First-principles data

CrW2Ta2Ti [C2/m, #12] was studied in DFT-PBEsol, where its D(E) averaged from about 0.2 eV below to about 0.2 eV above EF equals 0.444 states/eV per atom, its Voigt–Reuss–Hill shear modulus equals 98.16 GPa and its Hill Young's modulus EH equals 259.0 GPa.